Formula & Symmetry & System & Method & Remark & Result \\
\hline
the aqueous cleavage of the Si-Si bond of Si(OH)3-SiH2PH2 (a cluster model of phosphorus-doped silicon) by F⁻ & - & 3 further explicit waters, etchant at 1 mol/L, associative path & LC-ωPBE-D3(BJ)/SMD//B3LYP-D4 & this method missed its lab check & relative Gibbs energy of the pre-reactive complex (25 °C, separated reactants as zero) 15.9 kJ mol⁻¹; Gibbs free energy change at 25 °C from the separated reactants to transition state 1 (Si-F bond-forming step) 47.5 kJ mol⁻¹; G_rel of the intermediate (adduct, 25 °C, separated reactants as reference) 39.0 kJ mol⁻¹; free-energy change at 25 °C on going from the separated reactants to the second transition state (in which Si–Si breaks and H is transferred) 67.5 kJ mol⁻¹; Gibbs free energy of the product complex relative to the separated reactants at 25 °C -65.1 kJ mol⁻¹ \\
twin boundary in TaN (WC-type, twin plane (50-54)) & - & - & LAK + Landauer transport & the same calculation in r2SCAN missed its lab check on pure metals' clean boundaries; a lower structure may exist; sensitive to the cell, as the crystal has few channels & area-specific resistance 129 fΩ m²; average probability of electron reflection 77.0 %; Landauer conductance per unit area 0.005973 ×10¹⁵ S/m² \\
amorphous Ga-Zn oxide (Ga:Zn = 5:1) & - & Zn atom (bonded to 4 O; 3.10 Å from the defect) at an O vacancy with two H 2.7 and 4.2 Å away (charge +2; as one H on metal and a hydroxyl; the missing O was bonded to 3 Ga; the metals nearest to the vacant site are Ga at 2.0 Å, Ga at 2.1 Å, Ga at 2.4 Å, Ga at 2.8 Å and Ga at 3.4 Å) & DFT (r2SCAN) & such values missed their lab check; a learned potential made the glass & nuclear quadrupole coupling constant C_Q of ⁶⁷Zn -12.2 MHz; EFG tensor asymmetry 0.50 \\
Ru(hfac)2(CO)2 adsorbed on Ru(0001) precovered with 23.9 B per nm² & - & 1.59 nm² cell, hfac: hexafluoroacetylacetonate & r2SCAN+rVV10//rev-vdW-DF2 & the same calculation in rev-vdW-DF2 missed its lab check on clean surfaces; the search may have missed a lower arrangement of the layer; the clean surface was searched harder than the layer & weakening of adsorption relative to the clean surface (positive if weaker) 3.10 eV \\
α-quartz SiO2 & P3221 & Al on Si's site next to Hf on Si's site, charge 0, spin 1/2, about C1 symmetry, nucleus: Si with 4 O at 1.60 to 1.62 Å, 4.75 Å from the atom with the most spin & hybrid DFT (HSE06) & HSE06, which gave the structure, may spread the hole too far; the isotropic part lacks core polarization & smallest-magnitude principal value of the ²⁹Si hyperfine tensor 0.35 MHz; ²⁹Si A-tensor principal component of second-largest magnitude 0.71 MHz; largest-magnitude principal value of the ²⁹Si hyperfine tensor 0.75 MHz \\
Si & - & Pd_Si defect & r2SCAN with HSE06 band edges & a charge may not be stable & upper limit of the stable charge-state range 2 e \\
Hf1 O4 Zr1 & Pc & (Sc_Hf–Sc_Hf) defect complex, polar orthorhombic phase, Hf and Zr in alternate (001) planes, charge -1, spin 1/2, about C1 symmetry, nucleus: Sc with 7 O at 2.11 to 2.31 Å, part of the defect, 2.15 Å from the atom with the most spin & hybrid DFT (HSE06) & this charge is never the stable one & spin-up minus spin-down electron count in the atom's Voronoi cell -0.011 electrons; s-orbital spin population in the atom's PAW sphere -0.002 electrons; Np↑ − Np↓ in the atom's PAW sphere -0.003 electrons; d-orbital spin population in the atom's PAW sphere -0.011 electrons \\
180°-twisted (antiparallel) SnS2 bilayer whose stacking slides from AbC AcB to AbC BaC & - & sites lettered from the bottom, anions in capitals & rev-vdW-DF2 & not checked against measurements & maximum interfacial shear stress between the sliding layers 395 MPa \\
amorphous HfO2 surface at a coverage of 6.7 F atoms per nm² & - & surface Hf atom (bonded to 4 O and F, and to 2 F of the adsorbate; 3.3 Å below the adsorbate-free surface's top heavy atom) beside reacted NF3 (split into NO (with O from the slab, with no bond to the surface) and 3 × F (on Hf)), coverage 0.84 per nm² & HSE06 ΔSCF on r2SCAN+rVV10 geometries & its lab check passed, but had no case like this; one small patch, and a learned potential made the glass; the surface is metastable, as it has a lower form; other products may be lower; less sure for a transition metal in a compound & Hf 4f7/2 core-level shift with respect to the substrate line 0.38 eV \\
clean diamond(001)-2×1 & - & neutral As atom on C's site, 1.01 nm² cell & HSE06-D3(BJ)//r2SCAN+rVV10 & r2SCAN+rVV10 missed its lab check; a carrier lies partly on the slab's underside; includes a rearrangement of the surface; its electronic state is in doubt; the reference's carrier lies at the surface, so it depends on that one's depth & segregation energy from layer 9 to the surface layer, negative if favorable -8.76 eV; segregation energy from the ninth to the third atomic layer (under a dimer row), negative if favourable -1.39 eV \\
Al3 Ru2 & I4/mmm & gold diffusion by exchange with a vacancy, on Ru's site, paired with a vacancy of Ru & RPBE on r2SCAN geometries & not checked against measurements & solute–vacancy binding energy (positive = attractive) 0.26 eV \\
atomic N adsorbed on chlorinated α-Al2O3(0001), with 5.1 terminal Cl and 5.1 bridging OH per nm² & - & coverage 0.73 per nm², reacted: NHCl (with HCl from the surface, on Al) & HSE06-D3//r2SCAN+rVV10 & not checked against measurements; other products may be lower & reactive adsorption energy relative to the gas-phase molecule (negative = exothermic) -1.89 eV \\
2H-phase WS2 (P63/mmc) with 6.25% substitution of I for S (dopant density 2.3×10²¹ cm⁻³) & - & bulk layered crystal, periodic array of neutral dopants, at the undoped r2SCAN+rVV10 lattice, no spin-orbit coupling & LAK on r2SCAN+rVV10 geometries & not checked against measurements; one dopant per cell can't show mixed charge states & number of free electrons per dopant atom 1 \\
amorphous In2O3 (a-In2O3) & - & In atom (bonded to 5 O at 2.06 to 2.23 Å), defect-free, quenched sample 5 & HSE06 on r2SCAN geometries & such values missed their lab check, which had only other elements; a learned potential made the glass & quadrupole coupling constant C_Q of ¹¹⁵In -271 MHz \\
gaseous InCl(NEt2) & - & name: chloro(diethylamido)indium & G0W0@ωB97X-D3(BJ)//ωB97X-D3(BJ) & not checked against measurements & binding energy of occupied level 7 counted down from the HOMO, degenerate levels counted once 12.5 eV; binding energy of occupied level 8 counted down from the HOMO, degenerate levels counted once 12.9 eV; binding energy of occupied level 9 counted down from the HOMO, degenerate levels counted once 12.9 eV; binding energy of occupied level 10 counted down from the HOMO, degenerate levels counted once 13.6 eV; binding energy of occupied level 11 counted down from the HOMO, degenerate levels counted once 13.6 eV; binding energy of occupied level 12 counted down from the HOMO, degenerate levels counted once 13.9 eV \\
V_O + S near the interface of a-La2O3 on a-SiO2 & - & 1.8 Å into the amorphous La2O3 from interface 1 & DFT (r2SCAN) & one site in one model; shallow levels aren't counted; the passivant doesn't stay bonded at the defect; the defect moves or rebonds away from this site; includes a wider rearrangement of the stack; a more oxidized form may be more stable; its depth differs with its charge & lowest-formation-energy charge state with the Fermi level at the valence band edge of amorphous La2O3 6 e; stable charge state at the CBM of amorphous La2O3 0.00 e \\
pristine (110) face of RuAl & - & ordered monolayer of the phosphonic acid C4H11O3P (R-PO(OH)2 → RPO3H* + ½ H2, R = butyl), 3.99 molecules per nm², 1 per cell & rev-vdW-DF2 & this kind of calculation missed its lab check; r2SCAN+rVV10's magnetism here may be an artefact; such tilts were far too large & cant angle of the chains from the surface normal 49 ° \\
single Ir atom adsorbed on Mo(110) precovered with a (2×1) half monolayer of O in threefold hollows & - & including any reaction with the surface & RPBE & the same calculation in r2SCAN+rVV10 missed its lab check; may include a change of the surface itself; it reacts with the surface, and a lower structure may well be missing & adatom adsorption energy vs. free atom, sign chosen so that positive means bound 5.49 eV \\
amorphous indium gallium oxide with an atomic In:Ga ratio of 1:5 & - & O atom (bonded to 2 In and 1 Ga; 3.97 Å from the defect) at an O vacancy holding one H (charge -1; as H on metal; the missing O was bonded to 1 In and 2 Ga; nearest metals In at 1.9 Å, Ga at 2.0 Å, Ga at 2.8 Å, Ga at 3.5 Å and Ga at 3.6 Å) & LAK on r2SCAN geometries & such values missed their lab check; a learned potential made the glass; it may ionize in a larger cell; metals trap two of the electrons, and in HSE06 such forms are almost never as stable as charge +1 & ¹⁷O QCC (C_Q) 5.31 MHz \\
adsorbate-free Si(001)-(2×1) & - & reaction Ge2H6(g) → Ge2H5* + H* (dissociative adsorption) at neighbouring atoms of two dimers in one row (bare Ge and bare Ge), 2.36 nm² cell & transition-state theory on r2SCAN+rVV10 & this method missed its lab check on barriers & log10(k/s⁻¹) from the adsorbed state at 400 °C 9.1; log10(k/s⁻¹) from the adsorbed state at 600 °C 9.6 \\
clean NiSi(010) surface (indexed in Pnma with b as the shortest axis) & - & surface Ni atom (bonded to 5 Si, and to Ta of the adsorbate; 0.2 Å below the adsorbate-free surface's top heavy atom) beside intact adsorbed TaF5, coverage 0.89 per nm² & r2SCAN+rVV10 & the thin slab distorts; the surface is metastable, as it has a lower form; partly dissociated, with a bond stretched by over 18%; at best metastable, as a reacted form is lower & shortest Ni–Si bond length 2.27 Å; longest Ni–Si bond 2.47 Å; interatomic distance of the Ni-Ta bond (substrate to adsorbate) 2.53 Å \\
bare, unpassivated (001) surface of the C54 polymorph of TiSi2 & - & O atom (in CH3O; bonded to C, and to Ti of the surface) of reacted SiMe3(OMe) (split into C3H9Si (on Si and Ti) and CH3O (on Ti)), coverage 0.64 per nm² & RPBE ΔSCF on r2SCAN+rVV10 geometries & its lab check passed, but had no case like this; the thin slab distorts; the surface is metastable, as it has a lower form; other products may be lower & EB(O 1s) (EF = 0, calibrated to one experimental line) 531.05 eV \\
amorphous mixed oxide of indium, gallium and zinc in the atomic proportions 1:2:1 & - & Ga atom (bonded to 4 O; 3.97 Å from the defect) at an O vacancy holding one H (charge +1; as H on metal; the missing O was bonded to 1 In and 2 Ga; nearest metals Ga at 1.9 Å, In at 2.1 Å, Ga at 2.4 Å, Zn at 2.8 Å and In at 3.6 Å) & DFT (r2SCAN) & such values missed their lab check; a learned potential made the glass & ⁷¹Ga quadrupole coupling constant (C_Q) -17.2 MHz; EFG tensor asymmetry 0.76 \\
In1 P1 & - & sulfur–vacancy pair moving on the phosphorus sublattice, path: the lowest for long-range travel, charge +2 & DFT (PBEsol) & the pair may not be bound; the same calculation in r2SCAN missed its lab check & migration volume (positive if pressure raises the barrier) 6.8 Å3; biaxial strain sensitivity of the activation energy for migration, (001) plane, tension positive, signed minimum over orientations -113 meV/%; strain derivative of the migration barrier for biaxial strain in the (001) plane (tensile positive), maximum over orientations 136 meV/%; lowest (signed) strain coefficient of the migration energy among orientations, under uniaxial tension along [110] -84 meV/%; maximum strain derivative of the migration barrier over orientations, uniaxial stress along [110] (tensile strain positive) 74 meV/% \\
NbAl3 & I4/mmm & Ir migration by the vacancy mechanism, on Al's site, paired with a vacancy of Al, rich limits set by the pure elements or spontaneous vacancies, ignoring other compounds & RPBE on r2SCAN geometries & the same calculation in r2SCAN missed its lab check; diffusion in real samples may be far faster & activation energy for diffusion including vacancy formation in the niobium-rich limit 3.44 eV; activation energy for diffusion including vacancy formation in the aluminum-rich limit 4.00 eV \\
isolated system of one neutral rhenium atom and one neutral iridium atom & - & lowest electronic state found, head-on collision, by centre-of-mass energy & scalar-relativistic r2SCAN & not checked against measurements; lacks spin-orbit coupling, which matters here & minimum interatomic separation R_min in a collision at 1 eV 1.755 Å; minimum interatomic separation R_min in a collision at 3 eV 1.704 Å; minimum interatomic separation R_min in a collision at 10 eV 1.590 Å; minimum interatomic separation R_min in a collision at 30 eV 1.430 Å; minimum interatomic separation R_min in a collision at 100 eV 1.211 Å \\
near-interface Al_In in an a-Al2O3/a-In3GaZn2O8 stack & - & 6.6 Å into the amorphous In3GaZn2O8 from interface 1, at a site bonded to 6 O, Fermi level at the VBM of amorphous In3GaZn2O8, against fcc Al and tetragonal In & DFT (r2SCAN) & one site in one model; not checked against measurements & E^f (q = 0) -3.22 eV \\
SiH3OC(CF3)(CHC(CF3)(O)) adsorbed on Rh(100) & - & - & r2SCAN+rVV10//rev-vdW-DF2 & the same calculation in rev-vdW-DF2 missed its lab check on binding energies; some starts fell apart, so it may be short-lived & adsorption free energy in the harmonic approximation at 200 °C and 10 Pa -1.86 eV; adsorption free energy in the harmonic approximation at 300 °C and 10 Pa -1.54 eV; adsorption free energy in the harmonic approximation at 400 °C and 10 Pa -1.22 eV \\
amorphous mixed oxide of indium, gallium and zinc in the atomic proportions 2:1:2 & - & H atom (of a hydroxyl; nearest O at 1.008 and 1.64 Å; its O has In at 2.10 Å (which has 5 O), In at 2.20 Å (6 O)) at interstitial H (charge +1; as a hydroxyl; nearest metals Zn at 2.5 Å, In at 2.6 Å, In at 2.7 Å, Zn at 2.9 Å and In at 3.1 Å) & LAK on r2SCAN geometries & such values missed their lab check, which had only other elements; a learned potential made the glass & C_Q (e²qQ/h) of ²H 0.173 MHz; EFG tensor asymmetry 0.11 \\
rock-salt TaC & Fm-3m & (Zr_Ta–Vac_Ta) defect complex, in the lowest form on its migration path & DFT (r2SCAN) & a rival form or path lies close; not checked against measurements & trace of the relaxation volume tensor 0.8 Å3 \\
C1 W1 & P-6m2 & F_i migration, on the way F takes a site of C and pushes that atom out, in the fastest direction, along [001] & PBEsol + harmonic transition-state theory on rescaled r2SCAN geometries and vibrations & not checked against measurements; a lower path may have been missed; most of the impurity would be trapped at vacancies, so a measured diffusivity would be lower & log₁₀ D (D in m²/s) at 100 °C -50.4; log₁₀ D (D in m²/s) at 400 °C -30.3; log₁₀ D (D in m²/s) at 800 °C -21.0; diffusion activation energy Q (from the slope of the Arrhenius plot at 400 °C) 3.33 eV; log10 of the diffusion pre-exponential factor D0 (m²/s) at 400 °C -5.4 \\
CoSi2(001)/Pca2_1-Hf0.5Zr0.5O2(001)/CoSi2(001) junction in short circuit with Si termination of both electrodes & - & 8 cation planes thick, ordered alloy, fluorite-type CoSi2 strained to fit the film, abrupt single-domain model, polarization counted from cubic fluorite, with 1/2 F added for each outermost cation at its top interface, polarized toward the top interface, planes counted from the interface that the polarization points away from & r2SCAN+rVV10 & not checked against measurements; the electrode is strained by up to 5.1% & Fermi-level density of states of cation layer 1 0.052 per eV per cation; Fermi-level density of states of cation layer 2 0.0053 per eV per cation; Fermi-level density of states of cation layer 3 0.00022 per eV per cation; Fermi-level density of states of cation layer 4 1.5e-05 per eV per cation; Fermi-level density of states of cation layer 5 2.1e-05 per eV per cation; Fermi-level density of states of cation layer 6 0.00041 per eV per cation \\